Simulation summary

Q: What does r2SCAN ΔSCF on r2SCAN+rVV10 geometries give for a surface Hf atom (bonded to 4 O, and to O of the adsorbate; 0.7 Å below the adsorbate-free surface's top heavy atom) beside intact adsorbed AlMe2(OiPr) on clean (001)-oriented monoclinic HfO2 surface (coverage 0.95 × 10¹⁴ cm⁻²) (remark: its lab check passed, but had no case like this; the surface is metastable, as it has a lower form; its calibration, in a metal, may not carry over; at best metastable, as a reacted form is lower; a bond of the surface opens; less sure for a transition metal in a compound)?
A: The Hf 4f7/2 BE (vs. E_vac of the adsorbate-free surface, one-point calibration to experiment) is 22.12 eV.